1. Sn3Ge8Si3 (space group Cm, monoclinic), +1.5% uniaxial strain along [001]: DFT (PBE) lattice constant a 13.75 angstrom, lattice parameter b 4.128 angstrom, c 12.73 angstrom, D_calc 4.724 g/cm^3, ⟨d_NN⟩ 2.501 angstrom, shortest Sn nearest-neighbour distance 2.594 angstrom
2. Zn2PBr, two-dimensional crystal: HSE06@PBE calculated VBM–CBM gap 1.25 eV